Calculated properties

Q: What does LDA give for V4Se4BrCl3 [Cm] (remark: doubtful: it includes the strain energy of another functional's geometry)?
A: The energy of mixing from VSeBr and VSeCl in the P21/m structure is 36.66 meV/atom.